DFT results

LAK on r2SCAN geometries gives C-doped InAs (F-43m, 2.8×10²⁰ cm⁻³, 1.56% of As sites substituted) (periodic array of neutral dopants, at the undoped r2SCAN+rVV10 lattice, no spin-orbit coupling) (remark: not checked against measurements) a hole–dopant coupling strength (RMS matrix element × cell volume, Δk = 0.45 Å⁻¹, 0.17 eV from the VBM) of 13 eV Å³.